DFT results

compound	space group	lab value	theory	result
C10H5Cl2NO2	P-1, triclinic	-	r2SCAN+rVV10	2p-projected electron count per N site in the occupied bands 3.5; occupied N 2p band centre relative to the VBM -4.17 eV; 3p-projected electron count per Cl site in the occupied bands 5.0; occupied Cl 3p band centre relative to the VBM -3.00 eV
Ag4SbS5	I4/m, tetragonal	-	r²SCAN	real dielectric function ε1(633 nm) 1.3; ε″(633 nm) 5.8
Li2PtPoO6	Pnn2, orthorhombic	-	r²SCAN	enthalpy of formation -1.21 eV atom⁻¹
Sr2PdSnO6	P21/c	-	r2SCAN shifted to the HSE06 gap	computed onset energy in excess of the band gap Eg 0.37 eV; direct-transition absorption onset at α = 10 × 10⁴ cm⁻¹ 2.68 eV; α_direct at λ = 589 nm 0.20 per μm; ideal solar cell efficiency for a 0.5 μm thick absorber with direct absorption only 14.6 %
WPd5Ag2	I4/mmm, tetragonal	-	r²SCAN	Fermi-level density of states 0.77 per eV per atom
G-phase Cr6Ni16Si7	-	-	r²SCAN	volume per atom 11.6 Å³/atom
CuMg2V2O8	P21/c, monoclinic	-	r²SCAN	volume per atom 11.0 Å³/atom
Rh2Zn5Ga	Pbam	-	r²SCAN	principal component of the electric field gradient at the rhodium site 2.14 ×10²¹ V/m²; EFG asymmetry parameter η at the Rh site 0.57; principal component of the electric field gradient at the gallium site 8.94 ×10²¹ V/m²; EFG asymmetry parameter η at the Ga site 0.70; magnitude of CQ(Ga) 37.0 MHz; highest-frequency Ga NQR line 19.9 MHz
La2FeGe3	Fmmm	-	r²SCAN	4s-projected electron count per Ge site in the occupied bands 1.3; band center ε_4s − EF of occupied Ge states -8.73 eV; 4p-projected electron count per Ge site in the occupied bands 2.9; band center ε_4p − EF of occupied Ge states -2.74 eV
Sr2YRuO6 (strontium yttrium ruthenate)	Fm-3m, cubic	Sr2YRuO6 (ordered perovskite): ordered moment 1.85 μB (for Ru, bulk, Type I antiferromagnetic)	r²SCAN	maximum spin moment within an atomic sphere 1.57 μ_B
La4RuAu3	Pm, monoclinic	-	r²SCAN	bare conduction-electron plasma energy Ep 2.65 eV; minimum Drude plasma frequency over polarization directions 2.43 eV; lowest plasmon excitation energy 11.22 eV; plasmonic FOM (−Re ε/Im ε) at 633 nm 0.18; solar absorptivity of the opaque material 43 %; visible light transmittance of a 10 nm film 29 %
Co2Al	Cmcm, orthorhombic	-	r²SCAN	shear modulus G 96.9 GPa; elastic modulus 245 GPa; Poisson ratio 0.26; density 7.00 g cm⁻³; B 171 GPa; universal anisotropy index (5G_V/GR + KV/KR − 6) 1.7
YAgGe2	P4/mmm, tetragonal	-	r²SCAN	reflectance at a wavelength of 450 nm 60 %; reflectance at a wavelength of 550 nm 65 %; reflectance at a wavelength of 633 nm 68 %; reflectance at a wavelength of 650 nm 69 %
MgSn4	P21/c, monoclinic	-	r²SCAN	Sn 5s PDOS at EF (states/eV/Sn atom) 0.070; Sn 5p PDOS at EF (states/eV/Sn atom) 0.34
Rb2BiMg3F12	R-3m, rhombohedral	-	HSE	computed electronic band gap 1.43 eV
La2CuZn3Al4	P-4m2, tetragonal	-	r²SCAN	ωp 4.56 eV; Fermi velocity vF (rms) 6.69 ×10⁵ m/s; figure of merit ρ0λ 16.4 ×10⁻¹⁶ Ω m²; minimum plasma frequency 3.89 eV; maximum plasma energy ħω_p 4.86 eV; electrical resistivity times electron mean free path (ρ·λ) for transport along the best axis 14.5 ×10⁻¹⁶ Ω m²